DFT results

methylated a-SiO₂ (SiOCH model) with 2.8 Si-CH₃ and 1.4 OH per nm², reaction O-H* + BuCHCH2 → O-(BuCHCH2·H)* (BuCHCH2 = 1-hexene), 1.45 nm² slab cell, gas phase at 10 Pa
functional: transition-state theory on optB88-vdW//r2SCAN+rVV10
remark: r2SCAN+rVV10 missed its lab check on sticking probabilities; one patch of a glass that a learned potential made; the slab may have a lower form
Arrhenius activation energy of the reaction from the adsorbed state (250 °C): 1.65 eV
log10 of the rate constant of the reaction from the adsorbed state in s⁻¹ (250 °C): -4.3
log10 of the reverse rate constant in s⁻¹ (250 °C): -5.7
log10 of the reaction probability per collision (250 °C): -14.1

a-Si₃N₄ slab terminated by NH₂ (4.3 nm⁻²) and NH (4.3 nm⁻²), reaction [C5H8O2]H* + RuO4 → [C5H8O2]ORuO2(OH)* at a full inhibitor layer of pivalic acid (bound by tBuCOOH + NH2* → C5H9O2* + NH3; 3.4 per nm²), 1.16 nm² slab cell, gas phase at 10 Pa
functional: transition-state theory on r2SCAN+rVV10
remark: not checked against measurements; an unconfirmed saddle; its edge-sharing tetrahedra may be unusually reactive; its electronic state is in doubt; one patch of a glass that a learned potential made; the slab has a lower form; with estimated vibrations
Arrhenius activation energy of the reaction from the adsorbed state (250 °C): 1.16 eV
log10 of the prefactor of the reaction from the adsorbed state in s⁻¹ (250 °C): 12.1
log10 of the rate constant of the reaction from the adsorbed state in s⁻¹ (250 °C): 1.0